First-principles data

At the r2SCAN meta-GGA level, InPdEu [Pnma] shows an electrons per atom (filled shells, In 5s) of 1.1, a band centre from the Fermi level (filled shells, In 5s) of -5.69 eV, an electrons per atom (filled shells, In 5p) of 2.0 and a band centre from the Fermi level (filled shells, In 5p) of -2.31 eV.
According to r2SCAN meta-GGA, YLa₄S₅ [I4/m] has a volume of 24.6 Å³/atom.
According to r2SCAN+rVV10, Ag₂ICl₂ [Immm] has an interband ε2 (0.5 eV) of 1.0, an interband ε2 (0.75 eV) of 2.1, an interband ε2 (1 eV) of 5.4, an interband ε2 (1.25 eV) of 8.4, an interband ε2 (1.5 eV) of 11 and an interband ε2 (2 eV) of 1.1.
At the r2SCAN meta-GGA level, Sc2Co3Zn [R-3m] shows a net moment of 0.64 μB/atom.
At the r2SCAN meta-GGA level, Cu₄Zr₃Ge₄ [Immm] shows a mean Bader basin volume (Zr) of 14.7 Å³, a mean Bader basin volume (Cu) of 13.3 Å³ and a mean Bader basin volume (Ge) of 18.9 Å³.
At the r2SCAN + SOC level, Al₂MnV₃ [P4mm] shows a spin magnetisation of 0.06 T.
According to r2SCAN meta-GGA, TlPdSm [P6̄2m] has an interband ε2 (3 eV) of 17 and an interband ε2 (5 eV) of 6.4.
According to r2SCAN meta-GGA, WNa₄O₂N₂ [P1̄] has an electrons per atom (filled shells, W 5d) of 3.5, a band centre from the valence band top (filled shells, W 5d) of -3.68 eV, an electrons per atom (filled shells, O 2p) of 5.1, a band centre from the valence band top (filled shells, O 2p) of -3.36 eV, an electrons per atom (filled shells, N 2p) of 4.3 and a band centre from the valence band top (filled shells, N 2p) of -1.43 eV.
According to r2SCAN+U, CeAg₂KI₆ [R3̄] has a site moments (Ce) of 1.03 μB.
At the r2SCAN meta-GGA level, Sc₈P₃NS₄ [R3̄m] shows a bulk modulus of 109 GPa.
According to r2SCAN+rVV10, CaHPO₄·2H₂O [Cc] has an elastic constant (C46) of -3.1 GPa.
According to r2SCAN meta-GGA, SnNbHf [I4mm] has a mean Bader basin volume (Hf) of 16.9 Å³, a mean Bader basin volume (Nb) of 20.2 Å³ and a mean Bader basin volume (Sn) of 24.1 Å³.
At the r2SCAN meta-GGA level, Er₃Na₃TeS₈ [R3̄m] shows an energy of formation of -1.71 eV/atom.
According to r2SCAN meta-GGA, NaCa3IrO6 [R-3c] has a volume of 12.4 Å³/atom.
According to r2SCAN meta-GGA, Ga₆Ag₃Mg [Cmc2₁] has a nearest neighbours (Ga–Ga) of 2.58 Å, a nearest neighbours (Ag–Ga) of 2.66 Å and a nearest neighbours (Mg–Ga) of 2.83 Å.
At the r2SCAN meta-GGA level, Mg₄N₂S [Cmcm] shows an electron mass (along b) of 0.23 m_e, an electron mass (along c) of 0.23 m_e and an electron mass (along a) of 0.24 m_e.